Computed values

With HSE06 on r2SCAN geometries, we obtain for an O atom (bonded to 2 In and 1 Ga; 2.75 Å from the defect) at interstitial H (charge -1; as H on metal; nearest metals In at 1.8 Å, Ga at 2.7 Å, Zn at 2.8 Å, Ga at 3.1 Å and In at 3.3 Å) in InGaZnO$_4$ in a low-density amorphous state at 4.75 g/cm³ (remark: such values missed their lab check; a learned potential made the glass; usually not the lowest form at this charge) a ¹⁷O NMR quadrupolar coupling parameter C_Q of 5.03 MHz.